At the r²SCAN level, the 15 O atoms (those within 4 Å of the defect) at an O vacancy (charge 0; the missing O was bonded to 3 Ga; nearest metals Ga at 1.9 Å, Ga at 2.2 Å, Ga at 2.4 Å, Ga at 2.6 Å and Ga at 3.9 Å) in amorphous In-Ga oxide (In:Ga = 1:5) (remark: not checked against measurements; a learned potential made the glass) shows a mean O 1s ΔBE (initial state, same atoms, defective minus defect-free) of 0.07 eV. According to r²SCAN, the 13 O atoms (those within 4 Å of the defect) at an O vacancy holding one H (charge +1; as H on metal; the missing O was bonded to 4 In; nearest metals In at 2.2 Å, In at 2.3 Å, In at 2.3 Å, In at 2.4 Å and In at 3.6 Å) in non-crystalline In-Ga oxide of metal composition In:Ga = 3:1 (remark: not checked against measurements; a learned potential made the glass; without the cell's charged background, about 0.2 eV higher per unit of positive charge) has a mean O 1s ΔBE (initial state, same atoms, defective minus defect-free) of 0.02 eV. At the r²SCAN level, the 12 O atoms (those within 4 Å of the defect) at interstitial H (charge -1; as H on metal; nearest metals Zn at 1.6 Å, In at 2.4 Å, Ga at 2.9 Å, In at 3.0 Å and In at 3.0 Å) in amorphous In-Ga-Zn-O (In:Ga:Zn = 4:1:1) (remark: not checked against measurements; a learned potential made the glass; usually not the lowest form at this charge; without the cell's charged background, about 0.2 eV higher per unit of positive charge) shows a mean O 1s ΔBE (initial state, same atoms, defective minus defect-free) of -0.14 eV. At the r²SCAN level, the 13 non-hydroxyl O atoms (those within 4 Å of the defect) at interstitial H (charge +1; as a hydroxyl; nearest metals Ga at 2.5 Å, Zn at 2.6 Å, Ga at 3.2 Å, Zn at 3.3 Å and Ga at 3.3 Å) in non-crystalline Ga-Zn oxide of metal composition Ga:Zn = 2:1 (remark: not checked against measurements; a learned potential made the glass; includes a lasting rearrangement of the glass; without the cell's charged background, about 0.2 eV higher per unit of positive charge) shows a mean O 1s ΔBE (initial state, same atoms, defective minus defect-free) of 0.11 eV. At the r²SCAN level, the 12 O atoms (those within 4 Å of the defect) at an O vacancy (charge 0; the missing O was bonded to 1 In and 2 Ga; nearest metals Ga at 1.4 Å, Ga at 1.5 Å, In at 3.3 Å, In at 3.4 Å and Ga at 3.5 Å) in amorphous In-Ga-Zn-O (In:Ga:Zn = 1:2:1) (remark: not checked against measurements; a learned potential made the glass; includes a lasting rearrangement of the glass) shows a mean O 1s ΔBE (initial state, same atoms, defective minus defect-free) of -0.06 eV. According to r²SCAN, the 13 O atoms (those within 4 Å of the defect) at an O vacancy holding two H (charge 0; as two H on metals; the missing O was bonded to 4 Zn; nearest metals Zn at 1.7 Å, Zn at 2.0 Å, Zn at 2.1 Å, Zn at 2.6 Å and In at 3.1 Å) in non-crystalline In-Zn oxide of metal composition In:Zn = 1:5 (remark: not checked against measurements; a learned potential made the glass) has a mean O 1s ΔBE (initial state, same atoms, defective minus defect-free) of -0.02 eV. According to r²SCAN, the 11 non-hydroxyl O atoms (those within 4 Å of the defect) at interstitial H (charge +1; as a hydroxyl; nearest metals Ga at 2.3 Å, Zn at 2.4 Å, Zn at 2.5 Å, Zn at 2.5 Å and Ga at 2.9 Å) in amorphous InGaZnO4 of low density (5.53 g/cm³) (remark: not checked against measurements; a learned potential made the glass; without the cell's charged background, about 0.2 eV higher per unit of positive charge) has a mean O 1s ΔBE (initial state, same atoms, defective minus defect-free) of 0.05 eV. At the r²SCAN level, the 10 O atoms (those within 4 Å of the defect) at an O vacancy (charge +2; the missing O was bonded to 1 In and 2 Ga; nearest metals Ga at 1.7 Å, In at 2.4 Å, Ga at 2.9 Å, Ga at 3.0 Å and In at 3.4 Å) in amorphous In-Ga-Zn-O (In:Ga:Zn = 3:2:1) (remark: not checked against measurements; a learned potential made the glass; includes a lasting rearrangement of the glass; without the cell's charged background, about 0.2 eV higher per unit of positive charge) shows a mean O 1s ΔBE (initial state, same atoms, defective minus defect-free) of 0.12 eV. According to r²SCAN, the 11 non-hydroxyl O atoms (those within 4 Å of the defect) at interstitial H (charge +1; as a hydroxyl; nearest metals Ga at 2.4 Å, Ga at 2.6 Å, In at 2.6 Å, Zn at 2.8 Å and In at 3.3 Å) in amorphous In-Ga-Zn-O (In:Ga:Zn = 1:4:1) (remark: not checked against measurements; a learned potential made the glass; includes a lasting rearrangement of the glass; without the cell's charged background, about 0.2 eV higher per unit of positive charge) has a mean O 1s ΔBE (initial state, same atoms, defective minus defect-free) of 0.09 eV. At the r²SCAN level, the 12 non-hydroxyl O atoms (those within 4 Å of the defect) at interstitial H (charge -1; as a hydroxyl; nearest metals Zn at 2.6 Å, Zn at 2.6 Å, In at 2.7 Å, In at 2.7 Å and Zn at 3.0 Å) in amorphous In-Zn oxide (In:Zn = 1:1) (remark: not checked against measurements; a learned potential made the glass; it may ionize in a larger cell; metals trap two of the electrons, and in HSE06 such forms are almost never as stable as charge +1; includes a lasting rearrangement of the glass; without the cell's charged background, about 0.2 eV higher per unit of positive charge) shows a mean O 1s ΔBE (initial state, same atoms, defective minus defect-free) of -0.05 eV. According to r²SCAN, the 11 non-hydroxyl O atoms (those within 4 Å of the defect) at interstitial H (charge +1; as a hydroxyl; nearest metals Zn at 2.4 Å, Zn at 2.4 Å, Zn at 2.4 Å, Ga at 2.6 Å and Zn at 2.8 Å) in non-crystalline Ga-Zn oxide of metal composition Ga:Zn = 1:2 (remark: not checked against measurements; a learned potential made the glass; includes a lasting rearrangement of the glass; without the cell's charged background, about 0.2 eV higher per unit of positive charge) has a mean O 1s ΔBE (initial state, same atoms, defective minus defect-free) of 0.01 eV. According to PBEsol on HSE06 geometries, the model's 2 O atoms bonded to two Hf and one In in the amorphous HfO2 in a stack of HfO₂ on InGaZn₄O₇ (both amorphous) (remark: atoms' shifts narrowly missed their lab check; one small model of the interface) has a mean initial-state O 1s binding energy shift relative to the average in the amorphous HfO₂ interior of -0.12 eV, a minimum initial-state ΔBE(O 1s) vs. mean line in the a-HfO₂ interior of -0.16 eV and an upper end of the range of initial-state O 1s binding-energy shifts from the average line inside the a-HfO₂ of -0.08 eV. According to r²SCAN, the 11 O atoms (those within 4 Å of the defect) at an O vacancy (charge 0; the missing O was bonded to 3 In; nearest metals In at 1.6 Å, In at 2.0 Å, In at 2.1 Å, Zn at 3.6 Å and Zn at 3.6 Å) in amorphous In-Zn oxide (In:Zn = 2:1) (remark: not checked against measurements; a learned potential made the glass) has a mean O 1s ΔBE (initial state, same atoms, defective minus defect-free) of 0.12 eV. At the r²SCAN level, the 13 O atoms (those within 4 Å of the defect) at an O vacancy (charge +2; the missing O was bonded to 1 In and 2 Ga; nearest metals Ga at 2.0 Å, Ga at 2.3 Å, In at 2.5 Å, Ga at 2.9 Å and Ga at 3.1 Å) in non-crystalline In-Ga oxide of metal composition In:Ga = 1:2 (remark: not checked against measurements; a learned potential made the glass; without the cell's charged background, about 0.2 eV higher per unit of positive charge) shows a mean O 1s ΔBE (initial state, same atoms, defective minus defect-free) of 0.33 eV. At the r²SCAN level, the 12 O atoms (those within 4 Å of the defect) at an O vacancy (charge +2; the missing O was bonded to 4 Zn; nearest metals Zn at 2.0 Å, Zn at 2.1 Å, Zn at 2.3 Å, Zn at 2.5 Å and Zn at 3.5 Å) in non-crystalline In-Zn oxide of metal composition In:Zn = 1:2 (remark: not checked against measurements; a learned potential made the glass; includes a lasting rearrangement of the glass; without the cell's charged background, about 0.2 eV higher per unit of positive charge) shows a mean O 1s ΔBE (initial state, same atoms, defective minus defect-free) of 0.14 eV. At the r²SCAN level, the 10 O atoms (those within 4 Å of the defect) at interstitial H (charge -1; as H on metal; nearest metals Ga at 1.7 Å, Ga at 2.0 Å, In at 3.1 Å, In at 3.1 Å and In at 3.3 Å) in amorphous In-Ga oxide (In:Ga = 1:1) (remark: not checked against measurements; a learned potential made the glass; usually not the lowest form at this charge; without the cell's charged background, about 0.2 eV higher per unit of positive charge) shows a mean O 1s ΔBE (initial state, same atoms, defective minus defect-free) of -0.19 eV. According to r²SCAN, the 16 O atoms (those within 4 Å of the defect) at an O vacancy (charge +2; the missing O was bonded to 3 Ga; nearest metals Ga at 1.7 Å, Ga at 2.1 Å, Ga at 2.8 Å, Ga at 3.1 Å and Ga at 3.6 Å) in amorphous-phase Ga₂O₃ (remark: not checked against measurements; a learned potential made the glass; includes a lasting rearrangement of the glass; without the cell's charged background, about 0.2 eV higher per unit of positive charge) has a mean O 1s ΔBE (initial state, same atoms, defective minus defect-free) of 0.52 eV. According to r²SCAN, the 9 non-hydroxyl O atoms (those within 4 Å of the defect) at interstitial H (charge +1; as a hydroxyl; nearest metals Ga at 2.5 Å, In at 2.6 Å, Zn at 2.7 Å, In at 2.8 Å and Ga at 2.8 Å) in amorphous In-Ga-Zn-O (In:Ga:Zn = 2:3:1) (remark: not checked against measurements; a learned potential made the glass; without the cell's charged background, about 0.2 eV higher per unit of positive charge) has a mean O 1s ΔBE (initial state, same atoms, defective minus defect-free) of 0.13 eV. According to r²SCAN, the 12 O atoms (those within 4 Å of the defect) at interstitial H (charge -1; as H on metal; nearest metals In at 1.8 Å, In at 2.3 Å, In at 2.7 Å, In at 3.0 Å and Ga at 3.2 Å) in amorphous In-Ga-Zn oxide (In:Ga:Zn = 3:1:1) (remark: not checked against measurements; a learned potential made the glass; usually not the lowest form at this charge; without the cell's charged background, about 0.2 eV higher per unit of positive charge) has a mean O 1s ΔBE (initial state, same atoms, defective minus defect-free) of -0.12 eV. According to r²SCAN, the 13 non-hydroxyl O atoms (those within 4 Å of the defect) at interstitial H (charge -1; as a hydroxyl; nearest metals Zn at 2.4 Å, Ga at 2.6 Å, Zn at 2.6 Å, Ga at 2.7 Å and Zn at 2.8 Å) in amorphous In-Ga-Zn oxide (In:Ga:Zn = 1:1:4) (remark: not checked against measurements; a learned potential made the glass; the structure isn't a minimum in HSE06; it may ionize in a larger cell; metals trap two of the electrons, and in HSE06 such forms are almost never as stable as charge +1; includes a lasting rearrangement of the glass; without the cell's charged background, about 0.2 eV higher per unit of positive charge) has a mean O 1s ΔBE (initial state, same atoms, defective minus defect-free) of -0.07 eV.